{"compound": "rhombohedral Ru₂Co₂PtSi₁₀", "space_group": "No. 160", "method": "r2SCAN", "near-Fermi-level density of states (DOS, window half-width ≈ 0.4 eV) [states/eV per atom]": 0.331}
{"compound": "HfSe₂", "system": "atomically thin sheet, +0.5% equibiaxial in-plane strain", "method": "PBEsol", "average nearest-neighbor distance ⟨d_NN⟩ [Å]": 2.681, "thickness t measured between outermost atomic centres [Å]": 3.338, "shortest bond length from Se to its first coordination sphere [Å]": 2.681, "longest Se–X distance (X = first-shell neighbor) [Å]": 2.681}
{"compound": "α-quartz SiO₂", "system": "-0.5% (0001) biaxial strain", "observed": "SiO2 (amorphous): electron mass = 0.5 m_e (film, tunnelling effective mass, thermally grown thin oxide, Fowler-Nordheim tunnelling)", "method": "PBE+D4", "remark": "doubtful: the differences between the cells may be largely numerical noise or rounding", "m_e* [m0]": 0.49}
{"compound": "Mg2SnGeO6", "space_group": "R3", "method": "PBEsol", "E_f [eV atom⁻¹]": -2.2}
{"compound": "monoclinic YScIn₂N₄", "space_group": "No. 6", "system": "+1.5% (001) biaxial strain", "method": "r2SCAN", "m_e* [m0]": 0.23}
{"compound": "Hg2AsF", "space_group": "R3m", "system": "at 2 GPa", "method": "PBE", "near-Fermi-level density of states (DOS, window half-width ≈ 0.2 eV) [states/eV per atom]": 0.221, "Fermi velocity averaged over the Fermi surface [10⁵ m/s]": 5.095}
{"compound": "PbCaSn2O6", "space_group": "P4/mmm", "method": "PBE", "m_e* [m0]": 0.23}
{"compound": "TaNbVN3", "space_group": "P3m1", "system": "at 6 GPa", "method": "PBEsol", "cell volume per atom [Å³ per atom]": 10}
{"compound": "rhombohedral LaBi₂FeO₆", "space_group": "No. 146", "system": "at 20 GPa", "method": "PBEsol", "total magnetic moment per atom [Bohr magnetons per atom]": 0.5}
{"compound": "rhombohedral ScGaAl₂O₆", "space_group": "No. 155", "system": "R32 atomic arrangement with 25% mixed pairs", "method": "PBEsol", "relative energy vs. R3 ordering [meV atom⁻¹]": 7.981}
{"compound": "CdZnSSe", "space_group": "P3m1", "system": "+2.4% biaxial strain in the (0001) plane", "method": "SevenNet-0 (machine-learned potential)", "remark": "without LO-TO splitting", "highest-frequency Γ mode without LO–TO splitting [1/cm]": 255}
{"compound": "NaBiO3", "space_group": "R-3c", "method": "WC", "remark": "doubtful: it includes the strain energy of another functional's geometry", "E_f [eV atom⁻¹]": -1.1}
{"compound": "monoclinic CuAlAs₂P₂", "space_group": "No. 5", "system": "-1.5% (001) biaxial strain", "method": "LAK", "calculated VBM–CBM gap [eV]": 1.4}
{"compound": "trigonal TiWCN", "space_group": "No. 143", "system": "at 2.5 GPa", "method": "TPSS", "calculated VBM–CBM gap [eV]": 0.0}
{"compound": "tetragonal ScGaAlN₃", "space_group": "No. 107", "system": "ε_[110] = -1.5%, uniaxial", "method": "PBE", "cell volume per atom [Å³ per atom]": 10}
{"compound": "trigonal HfZrSiO₆", "space_group": "No. 156", "system": "constrained to the HfZrTiO₆ lattice", "method": "PW91", "calculated smallest valence-to-conduction band gap at the same k-point [eV]": 2.487}